Calculated properties

crystal	case	functional	remark	C_Q (e²qQ/h) of ¹⁷O [MHz]	quadrupole asymmetry parameter η
amorphous InGaZnO4 of low density (5.24 g/cm³)	O atom (of a hydroxyl; neighbours Ga at 2.00 Å (which has 5 O), In at 2.16 Å (5 O); H at 0.974 Å; 0.97 Å from the defect) at interstitial H (charge -1; as a hydroxyl; nearest metals Ga at 2.5 Å, Ga at 2.7 Å, In at 2.7 Å, Ga at 3.3 Å and Zn at 3.3 Å)	r2SCAN meta-GGA	such values missed their lab check; a learned potential made the glass; metals trap two of the electrons, and in HSE06 such forms are almost never as stable as charge +1; includes a lasting rearrangement of the glass	-5.97	0.88